DFT results

MoSTe, atomically thin sheet / r2SCAN meta-GGA / a: 3.367 Å / mean nearest-neighbour (NN) spacing: 2.525 Å / height difference Δz between the highest and lowest atoms: 3.351 Å / mean interatomic distance between molybdenum and its 6 nearest neighbouring atoms: 2.571 Å
In₂GaAl₂P₅(112̄0) slab [R3m, rhombohedral], film 6.0 angstroms in thickness / LAK / computed VBM–CBM gap: 1.1 eV
GaAlSbAs [I212121] / DFT (PBE) / directionally averaged hole effective mass (harmonic mean): 0.105 m0 / GaAlSb₂–GaAlAs₂ mixing energy (P4̄m2 endmembers as reference): 15.89 meV/atom
InAlPAs [P3m1, trigonal], neutral arsenic-site vacancy (site 3 of 3), cell size N_atoms = 36 / rVV10 (remark: doubtful) / net magnetic moment of the simulation cell (spin only): 0.332 μB / maximum local spin moment: 0.022 μB